First-principles data

crystal; space group; method; single-crystal elastic constant C44 [GPa]; direction-averaged ω_p [eV]; direction-averaged resistivity scaling figure of merit (ρ_0λ) [10⁻¹⁶ Ω m²]; Poisson's ratio from the Hill-averaged bulk and shear moduli; longitudinal sound velocity v_l (polycrystalline) [km/s]; polycrystalline transverse sound velocity [km/s]
SnPtZn; F-43m; DFT (PBEsol); 28.64; 7.951; 8.736; 0.409; 3.754; 1.475